compound; symmetry; system; method; remark; electron affinity [eV]; measured
cubic PtS₂; Pa-3, cubic; (001) facet, 8.7-Å-thick slab; r²SCAN; doubtful: the cells may differ in a second way, such as a distortion that only some of them made, so their differences needn't come from the stated change; 5.00; -
orthorhombic InAgS₂; -; (010) facet, 8.2-Å-thick slab; r²SCAN; -; 4.45; -
BiSbSeTe2; -; sheet; PBE; -; 4.36; -
wurtzite AlN; -; (11-20) facet, 4.7-Å-thick slab; LDA; -; 3.67; AlN (P63mc): electron affinity 1.9 eV
orthorhombic AlOCl; Pmmn, orthorhombic; 2D sheet, 1-layer-thick film; PBE+D3; -; 2.00; -
tetragonal CaC₂; -; (110) facet, 13.5-Å-thick slab; PBEsol; -; 3.77; -
monoclinic MoWS₂Se₂; Cm, monoclinic; 2D sheet, 1-layer-thick film; r²SCAN+rVV10; -; 4.07; -
half-Heusler CdLiAs; -; (110) facet, 4.5-Å-thick slab; PBE; -; 3.31; -
monoclinic W₂MoS₆; Cm, monoclinic; 2D sheet, 1-layer-thick film; SCAN; -; 4.22; -
cubic BeTe; F-43m, cubic; (110) facet, 5.9-Å-thick slab; HSE06@PBE; -; 3.98; -
black ZnP₂; -; (001) facet, 11.2-Å-thick slab; PBE; -; 4.80; -
rhombohedral Ga₄InAs₅; R3m, rhombohedral; (11-20) facet, 8.1-Å-thick slab; HSEsol; -; 3.81; -
reidite (ZrSiO4); I41/a; (001) surface, 8.0 Å film; PBE+rVV10L; -; 3.40; -
wurtzite InN; -; (11-20) facet, 5.4-Å-thick slab; HSEsol; -; 4.77; InN (P63mc): electron affinity 5.7 eV
K2NiF4-type PbBa₂O₄; -; (001) facet, 13.3-Å-thick slab; optB88-vdW; -; 2.15; -
rock-salt YN; -; (001) facet, 7.4-Å-thick slab; HSE06@PBE; -; 2.43; -
rhombohedral InTlP₂; R3m, rhombohedral; (11-20) facet, 8.5-Å-thick slab; PBE; -; 4.33; -
cubic CoNaRb₂F₆; Fm-3m, cubic; (110) facet, 6.1-Å-thick slab; HSE06; -; 4.46; -
GeSe; -; Te incorporated on the Se sublattice (Te_Se) in a sheet, 1/18 substitution; HSE06; -; 3.23; -
GeSi5; P3m1; (11-20) surface, 3.9 Å film, hydrogen-capped; LDA; -; 2.88; -
monoclinic In₃PAsSb; Cm, monoclinic; (010) facet, 4.4-Å-thick slab; PW91; -; 3.56; -
monoclinic In₄Te₂SeS; Cm, monoclinic; 2D sheet, 2-layer stack; HSE06; doubtful; 4.00; -
trigonal Al₂BAs₃; P3m1, trigonal; (11-20) facet, 3.8-Å-thick slab; PW91; -; 3.74; -
rhombohedral Bi₂Se₃; -; 2D sheet, 2-layer stack; PBEsol+D3; -; 5.15; -